At the r2SCAN meta-GGA level, the Zr_Cu-O_i pair in cubic Cu [Fm-3m, #225] (supercell of 108 sites, pair distance 1.97 Å, 4 shared host neighbours, O with 5 neighbouring Cu) shows a change in relaxation volume upon pair formation of 0.6 Å3, a maximum host-atom displacement of 0.24 Å, a q_Bader(Zr) of 1.68 e, a closest Zr-Cu contact of 2.60 Å, a displacement of Zr from the ideal lattice site of 0.12 Å and a q_Bader(O) of -1.20 e.